Computed values

Within MACE-MPA-0 (machine-learned potential), Zn2CuGaSe4 (Amm2) is found to have an energy relative to the I-42m order of 39.85 meV/atom. Within r²SCAN, YLu3Cu4C4 (Pmm2) is found to have an energy relative to the I-42m order of -0.617 meV/atom. AgNaIn2Te4 (Pmm2) was studied in B3PW91 (remark: doubtful: it includes the strain energy of another functional's geometry), where its energy relative to the I-42m order equals -1.268 meV/atom. Within HSE06, Cu2CdSnTe4 (I-4) (remark: doubtful: it includes the strain energy of another functional's geometry) is found to have an energy relative to the I-42m order of 6.594 meV/atom. BeHgGe2As4 (Aem2) was studied in r²SCAN, where its energy relative to the I-42m order equals 11.27 meV/atom. Within r²SCAN, MgGa2SiAs4 (Ama2) is found to have an energy relative to the I-42m order of 42.23 meV/atom. Within r2SCAN+SOC, Li2HgBr4 (I-4) is found to have an energy relative to the I-42m order of 0.213 meV/atom. AgZn2GaS4 (Ama2) was studied in LDA (remark: doubtful: it includes the strain energy of another functional's geometry), where its energy relative to the I-42m order equals 39.17 meV/atom. Ni3GeS4 (Pc) was studied in r2SCAN-L (remark: doubtful: it includes the strain energy of another functional's geometry), where its energy relative to the I-42m order equals 21.98 meV/atom. Within PET-OMat-S (machine-learned potential), CZTS (Cu2ZnSnS4) (Ama2) is found to have an energy relative to the I-42m order of 71.50 meV/atom. Within PET-MAD-S 1.6 (machine-learned potential), copper zinc germanium selenide (Cu2ZnGeSe4) (C2) is found to have an energy relative to the I-42m order of -0.964 meV/atom. AgCd2AlS4 (C2) was studied in r²SCAN, where its energy relative to the I-42m order equals 9.429 meV/atom. LiCuAg2Cl4 (Amm2) was studied in GGA-PBEsol, where its energy relative to the I-42m order equals 0.230 meV/atom. Within BEEF-vdW, MgAg2GeSe4 (Ama2) (remark: doubtful: it includes the strain energy of another functional's geometry) is found to have an energy relative to the I-42m order of 85.67 meV/atom. Within GGA-PBEsol, HfZr2Pt4Bi4 (C2) is found to have an energy relative to the I-42m order of 3.994 meV/atom. Within HSE06, Cu2MgCl4 (Aem2) (remark: doubtful: it includes the strain energy of another functional's geometry) is found to have an energy relative to the I-42m order of 20.12 meV/atom. Within revM06, Cu2CdHfSe4 (P1) (remark: doubtful: it includes the strain energy of another functional's geometry) is found to have an energy relative to the I-42m order of 85.30 meV/atom. MgLi2SiS4 (Ama2) was studied in WC (remark: doubtful: it includes the strain energy of another functional's geometry), where its energy relative to the I-42m order equals 186.8 meV/atom. Within RPA@r2SCAN, SnCu3O4 (Amm2) (remark: doubtful: it includes the strain energy of another functional's geometry) is found to have an energy relative to the I-42m order of 36.66 meV/atom. Within GGA-PBEsol, In4AsSb3 (Pmm2) is found to have an energy relative to the I-42m order of 1.884 meV/atom. Within LDA, Cu2TlAlSe4 (C2) (remark: doubtful: it includes the strain energy of another functional's geometry) is found to have an energy relative to the I-42m order of 2.566 meV/atom. AuCu2GeTe4 (Aem2) was studied in LDA (remark: doubtful: it includes the strain energy of another functional's geometry), where its energy relative to the I-42m order equals 6.037 meV/atom. Mg2AuInS4 (Pmm2) was studied in PET-OMAD-S (machine-learned potential), where its energy relative to the I-42m order equals 39.00 meV/atom. Within GGA-PBEsol, Cd3HgTe4 (Amm2) is found to have an energy relative to the I-42m order of -0.503 meV/atom. MgIn2SnAs4 (Aem2) was studied in SCAN (remark: doubtful: it includes the strain energy of another functional's geometry), where its energy relative to the I-42m order equals 10.18 meV/atom. Cd4AsSe2I (Aem2) was studied in HSE06, where its energy relative to the I-42m order equals 3.267 meV/atom. Within HSE06, NaZn2AlSe4 (Ama2) (remark: doubtful: it includes the strain energy of another functional's geometry) is found to have an energy relative to the I-42m order of 59.54 meV/atom. Within BEEF-vdW, Cu2CdGeSe4 (C2) (remark: doubtful: it includes the strain energy of another functional's geometry) is found to have an energy relative to the I-42m order of 10.70 meV/atom. Cu3AsS4 (Amm2) was studied in OFR2 (remark: doubtful: it includes the strain energy of another functional's geometry), where its energy relative to the I-42m order equals 70.58 meV/atom. Ag2CuSbSe4 (Amm2) was studied in r²SCAN (remark: doubtful: it includes the strain energy of another functional's geometry), where its energy relative to the I-42m order equals 47.02 meV/atom. ordered Cd0.25Hg0.5Zn0.25S (C2) was studied in GGA-PBEsol, where its energy relative to the I-42m order equals -0.811 meV/atom. MgGa2Te4 (C2) was studied in PET-OMat-S (machine-learned potential), where its energy relative to the I-42m order equals -13.84 meV/atom.